DFT results

* LaPdSn in P31m: r²SCAN length of lattice vector a 7.696 Å, c-axis lattice parameter 4.218 Å
* triclinic In2SiO5 in P-1, neutral silicon vacancy (VSi) (site 1 of 2), cell size N_atoms = 32: HSE average outward displacement of the defect's nearest neighbors 0.211 Å, max. displacement of host atoms 0.434 Å